Calculated properties

With PBEsol, we obtain for CoAuP (F4̄3m) an energy of formation of 0.1 eV per atom.

Calculations on Ta2WTi (Fm-3m) (on the lattice of Ta2WRu) with PBEsol yield an electron-phonon coupling constant λ of 0.895 and an electrons' mean free path at 300 K of 2.975 nm.

With evGW0@r2SCAN, we obtain for HgMgNa₂F₆ (R3) (uniaxial strain ε = +1% along [11̄00]) a computed band gap of 7.1 eV.

With PBEsol, we obtain for TlSr₂NaCl₆ (R3) (remark: without LO-TO splitting) a top optical phonon of 226 cm⁻¹.

Calculations on Ga₂Al₃CoNb₃ (P6̄2m) with HSE12 (remark: doubtful: the cell isn't fully relaxed) yield a density of states within about 0.2 eV of the Fermi level of 0.293 states/eV per atom, a spin polarisation near the Fermi level of -18.46 % and a largest spin moment on one atom of 1.636 μB.

Calculations on Sr₅Se₄Te (Immm) with HSE06 (remark: doubtful) yield a mean electron mass of 0.38 electron masses.

With PBEsol, we obtain for ZrLuGe (P4/nmm) a volume of 21 Å³ per atom.

Calculations on Cd₂Cs₂BrCl₅ (Cm) with r2SCAN yield a mean distance from the Cd site to its 6 nearest neighbours of 2.693 Å.

Calculations on cadmium monoxide (P4₂/mnm) with r2SCAN yield a shear modulus (Hill average) of 11.90 GPa, a Young's modulus (Hill average) of 34.20 GPa, an elastic constant C11 of 88.82 GPa, an elastic constant C12 of 82.50 GPa and an elastic constant C13 of 102.0 GPa.

With HSE06, we obtain for Mo₄Ti₃Ta (Pmm2) an energy of formation of 0.1 eV per atom.

Calculations on Al3BP3As (Pmm2) with GFN1-xTB (tight binding) yield a bulk modulus of 81 GPa.

Calculations on Ge₅Si₂C (P3m1) with r2SCAN yield a lowest optical phonon at the zone centre (negative if imaginary) of 63.25 cm⁻¹.

With SevenNet-l3i5+D3(BJ) (machine-learned potential), we obtain for BSeCl (Amm2) a highest zone-centre vibration of the computed cell of 1008 cm⁻¹.

With r2SCAN, we obtain for RhNbTaTi (F4̄3m) (at the lattice parameters of TiTaMoRh) an electron-phonon coupling constant λ of 0.413 and an electrons' mean free path at 300 K of 5.250 nm.

Calculations on CsMg3ZnPAs2 (Pmm2) with LDA yield a hole mass (harmonic mean over directions) of 0.416 m_e.

With r2SCAN, we obtain for MgCdS₂ (Pmn2₁) (uniaxial strain ε = -2.4% along [001]) an energy relative to the unstrained cell of 1.189 meV/atom and a uniaxial stress, positive in tension of -0.631 GPa.